First-principles data

| Formula | Space group | Theory | Formation energy from the elements [eV per atom] |
|---|---|---|---|
| yttrium cobalt titanium oxide Y2CoTiO6 | P2_1/c, monoclinic | r2SCAN+U | -3.28 |
| lead uranium oxide PbU3O8 | P-1, triclinic | r2SCAN+U | -3.19 |